Calculated properties

With PBE+D3(BJ), we obtain for niobium at the hafnium position in HfZrTiSe₆ (space group P3m1, No. 156) (1 in 4) a substitutional energy of 1.73 eV.

Calculations on strontium at the yttrium position (10-fold site) in Y₄As₂S₃ (space group P6̄m2, No. 187) (1 in 12) with DFT-PBEsol yield an a of 8.277 Å, a unit-cell parameter c of 3.807 Å, an average distance from the dopant site to its 2 nearest neighbors of 2.800 Å and a change in cell volume per atom of 1.594 %.

Calculations on β-Y₂Si₂O₇(110) surface (5.4 Å film) with DFT-PBEsol yield an ionization potential of 6.15 eV.

Calculations on Co₂Pd(001) surface (space group Immm, No. 71) (7.9 Å film) with DFT-PBEsol yield a N(E) within ~0.2 eV of EF of 1.148 states/eV per atom, a DOS spin polarization near EF of -74.62 % and a largest on-site spin moment of 1.975 μB.

Calculations on P substituting for Ge in Si2CGe (space group P3m1) (11.1% P) with PBE+rVV10L yield a N(E) within ~0.4 eV of EF of 0.245 states/eV per atom.

With DFT-PBE, we obtain for the (11-20) surface of Al2PAs (space group R3m) (6.0 Å film) an EA of 5.08 eV.

Calculations on α-quartz GeO₂(0001) surface (space group P3₁21, No. 152) (9.4 Å film) with DFT (LDA) yield a surface formation energy of 1.15 J/m2.

With DFT-PBE, we obtain for VFeB2 (space group Amm2) a Voigt-Reuss-Hill Poisson ratio ν_VRH of 0.210, a polycrystalline longitudinal elastic wave velocity vl of 9.156 km/s, a transverse wave speed cT in a polycrystalline solid of 5.550 km/s and a θD from elastic constants of 890.7 K.

Calculations on a sheet of Si5GeP6 with DFT-PBEsol (remark: doubtful: it includes the strain energy of another functional's geometry) yield an alloy formation energy referenced to the corresponding GeP and SiP sheets of 3.728 meV/atom.

With DFT-PBE, we obtain for a neutral silicon monovacancy in β-Si₃N₄ (28-atom cell) (remark: doubtful: the moment doesn't fit the electron count, so bands are partly filled on this k-mesh) a total spin magnetic moment of the cell of 3.881 μB and a largest on-site spin moment of 0.649 μB.

With WC, we obtain for SiO₂ (space group P1, No. 1) a calculated largest energy gap near the Fermi level of 5.770 eV and a calculated electronic gap between occupied and empty levels of 5.770 eV. When SiO2 (phase not stated) is measured, the band gap is 9.0 eV (300 K).

With optB86b-vdW, we obtain for Zr₃SnS₈ (space group P3̄m1, No. 164) a N(E) within ~0.4 eV of EF of 0.115 states/eV per atom.

Calculations on CdHgZnS₃ (space group P3m1, No. 156) with DFT-PBE yield a calculated minimum direct band gap of 0.458 eV.

With PBE+D3(BJ), we obtain for a sheet of InSbSTe2 (space group R3m) (2 layers) an energy of cleavage of 0.41 J/m2.

With hybrid DFT (HSE06), we obtain for a neutral nitrogen monovacancy (site 6 of 6) in GaAlN₂ (space group P3m1, No. 156) (48-atom cell) (remark: doubtful) a total spin magnetic moment of the cell of 0.500 μB and a largest on-site spin moment of 0.025 μB.

Calculations on KNaTa₂O₆ (space group P4/mmm, No. 123) with HSE06@PBE yield a calculated largest energy gap near the Fermi level of 3.950 eV and a calculated electronic gap between occupied and empty levels of 3.950 eV.

With MACE-MPA-0 (machine-learned potential), we obtain for FePdSi₂(001) surface (space group P2₁, No. 4) (18.7 Å film) a surface formation energy of 1.47 J/m2.

With DFT-PBE, we obtain for a sheet of GeTiO3 (space group R-3) (1 layer) an ionization potential of 5.59 eV.

Calculations on Zr₂Ti₃N₅(100) surface (space group C2/m, No. 12) (4.5 Å film) with SevenNet-l3i5 (machine-learned potential) yield a surface formation energy of 2.53 J/m2.

With DFT-PBE, we obtain for antimony at the germanium position in a sheet of GeSe₂ (1 in 12) an a of 3.653 Å, a distance between the outermost atomic planes of 3.106 Å, an average distance from the dopant site to its 6 nearest neighbors of 2.710 Å and a relative change in area per atom of 1.421 %.

With DFT-PBEsol, we obtain for a neutral Si vacancy (site 1 of 3) in open-framework Si (Si24) (space group Cmcm) (60-atom cell) an avg. 1NN radial relaxation around the defect (+ outward, − inward) of -0.251 Å and a displacement d_max of the most displaced host atom of 0.438 Å.

Calculations on Co₃Pd₄(100) surface (space group C2/m, No. 12) (10.5 Å film) with EAM (force field) yield a surface formation energy of 1.84 J/m2.

With RPBE, we obtain for Ag₅PS₄ICl (space group Pm, No. 6) a calculated VBM–CBM gap of 1.31 eV.

Calculations on TaTi₃ (space group Fm3̄m, No. 225) with DFT-PBE yield a net spin moment of 0.30 μB/atom.